DFT results

compound	space group	method	result
orthorhombic LaPdAl2	Cmcm, #63	r2SCAN	number of electrons in occupied 5d states per La atom 2.1; barycentre of the filled part of the La 5d band referenced to the Fermi energy -1.93 eV; number of electrons in occupied 4f states per La atom 0.1; barycentre of the filled part of the La 4f band referenced to the Fermi energy -1.61 eV; number of electrons in occupied 4d states per Pd atom 9.2; barycentre of the filled part of the Pd 4d band referenced to the Fermi energy -3.94 eV
tetragonal Ti6FeZn	I4/mmm, #139	r2SCAN	number of electrons in occupied 3d states per Ti atom 3.0; barycentre of the filled part of the Ti 3d band referenced to the Fermi energy -1.30 eV; number of electrons in occupied 3d states per Fe atom 6.9; barycentre of the filled part of the Fe 3d band referenced to the Fermi energy -1.91 eV; number of electrons in occupied 3d states per Zn atom 9.9; barycentre of the filled part of the Zn 3d band referenced to the Fermi energy -7.49 eV
hexagonal Ba2LaZn6	P6/mmm, #191	r2SCAN	number of electrons in occupied 3d states per Zn atom 10; barycentre of the filled part of the Zn 3d band referenced to the Fermi energy -7.36 eV
KCuZrTeSe2	Cmcm	r2SCAN+rVV10	number of electrons in occupied 3p states per K atom 6.0; barycentre of the filled part of the K 3p band referenced to the valence band edge Ev -14.88 eV; number of electrons in occupied 3d states per Cu atom 9.7; barycentre of the filled part of the Cu 3d band referenced to the valence band edge Ev -3.06 eV; number of electrons in occupied 4d states per Zr atom 2.8; number of electrons in occupied 5s states per Te atom 1.8
YNp2O6	P-1	r2SCAN+U	number of electrons in occupied 4d states per Y atom 1.1; barycentre of the filled part of the Y 4d band referenced to the valence band edge Ev -3.63 eV; number of electrons in occupied 6d states per Np atom 1.4; barycentre of the filled part of the Np 6d band referenced to the valence band edge Ev -4.48 eV; number of electrons in occupied 5f states per Np atom 3.6; barycentre of the filled part of the Np 5f band referenced to the valence band edge Ev -1.53 eV
Sc3RuPt2Ga3	P-62m	r2SCAN	number of electrons in occupied 3d states per Sc atom 1.8; barycentre of the filled part of the Sc 3d band referenced to the Fermi energy -2.47 eV; number of electrons in occupied 4d states per Ru atom 7.5; barycentre of the filled part of the Ru 4d band referenced to the Fermi energy -2.17 eV; number of electrons in occupied 5d states per Pt atom 9.0; barycentre of the filled part of the Pt 5d band referenced to the Fermi energy -3.79 eV
trigonal Cs3Sc(AsO4)2	P-3m1, #164	r2SCAN	number of electrons in occupied 4p states per As atom 1.2; barycentre of the filled part of the As 4p band referenced to the valence band edge Ev -4.28 eV; number of electrons in occupied 2p states per O atom 5.1; barycentre of the filled part of the O 2p band referenced to the valence band edge Ev -1.81 eV
monoclinic C8H14O6	P2_1, #4	r2SCAN+rVV10	number of electrons in occupied 2p states per C atom 2.6; barycentre of the filled part of the C 2p band referenced to the valence band edge Ev -5.26 eV; number of electrons in occupied 1s states per H atom 0.7; barycentre of the filled part of the H 1s band referenced to the valence band edge Ev -5.18 eV; number of electrons in occupied 2p states per O atom 4.6; barycentre of the filled part of the O 2p band referenced to the valence band edge Ev -3.56 eV
ScNiRh	Imma	r2SCAN	number of electrons in occupied 3d states per Sc atom 1.8; barycentre of the filled part of the Sc 3d band referenced to the Fermi energy -2.42 eV; number of electrons in occupied 3d states per Ni atom 8.8; barycentre of the filled part of the Ni 3d band referenced to the Fermi energy -2.03 eV; number of electrons in occupied 4d states per Rh atom 8.4; barycentre of the filled part of the Rh 4d band referenced to the Fermi energy -2.98 eV
Mn4SiO4(TeO3)Cl2	P21/m	r2SCAN+U+rVV10	number of electrons in occupied 5s states per Te atom 1.4; barycentre of the filled part of the Te 5s band referenced to the valence band edge Ev -9.47 eV; number of electrons in occupied 5p states per Te atom 1.9; barycentre of the filled part of the Te 5p band referenced to the valence band edge Ev -5.20 eV; number of electrons in occupied 3p states per Cl atom 5.6; barycentre of the filled part of the Cl 3p band referenced to the valence band edge Ev -2.62 eV
Hf4TiCu	P4/mmm	r2SCAN	number of electrons in occupied 5d states per Hf atom 3.1; barycentre of the filled part of the Hf 5d band referenced to the Fermi energy -1.64 eV; number of electrons in occupied 3d states per Ti atom 2.8; barycentre of the filled part of the Ti 3d band referenced to the Fermi energy -1.13 eV; number of electrons in occupied 3d states per Cu atom 9.6; barycentre of the filled part of the Cu 3d band referenced to the Fermi energy -3.52 eV
monoclinic Na9U3Si4O20F2	P2/m, #10	r2SCAN+U	number of electrons in occupied 6d states per U atom 1.7; barycentre of the filled part of the U 6d band referenced to the valence band edge Ev -5.10 eV; number of electrons in occupied 5f states per U atom 2.5; barycentre of the filled part of the U 5f band referenced to the valence band edge Ev -3.23 eV; number of electrons in occupied 3p states per Si atom 0.9; barycentre of the filled part of the Si 3p band referenced to the valence band edge Ev -5.81 eV
orthorhombic Sc2Pt4SnSi	Amm2, #38	r2SCAN	number of electrons in occupied 5p states per Sn atom 2.9; barycentre of the filled part of the Sn 5p band referenced to the Fermi energy -4.29 eV; number of electrons in occupied 3p states per Si atom 2.9; barycentre of the filled part of the Si 3p band referenced to the Fermi energy -4.66 eV
monoclinic CaLaGa3O7	P2_1, #4	r2SCAN	number of electrons in occupied 5d states per La atom 1.1; barycentre of the filled part of the La 5d band referenced to the valence band edge Ev -2.14 eV; number of electrons in occupied 4f states per La atom 0.2; barycentre of the filled part of the La 4f band referenced to the valence band edge Ev -1.33 eV; number of electrons in occupied 4s states per Ga atom 0.5; barycentre of the filled part of the Ga 4s band referenced to the valence band edge Ev -4.96 eV
tetragonal WNiPt6	I4/mmm, #139	r2SCAN	number of electrons in occupied 5d states per W atom 4.7; barycentre of the filled part of the W 5d band referenced to the Fermi energy -4.32 eV; number of electrons in occupied 3d states per Ni atom 8.8; barycentre of the filled part of the Ni 3d band referenced to the Fermi energy -2.01 eV; number of electrons in occupied 5d states per Pt atom 8.9; barycentre of the filled part of the Pt 5d band referenced to the Fermi energy -3.73 eV
monoclinic Th6Si2PTe3	C2/m, #12	r2SCAN+rVV10	number of electrons in occupied 6d states per Th atom 2.8; barycentre of the filled part of the Th 6d band referenced to the Fermi energy -2.84 eV; number of electrons in occupied 5f states per Th atom 0.5; barycentre of the filled part of the Th 5f band referenced to the Fermi energy -1.90 eV; number of electrons in occupied 3p states per Si atom 2.8; barycentre of the filled part of the Si 3p band referenced to the Fermi energy -2.15 eV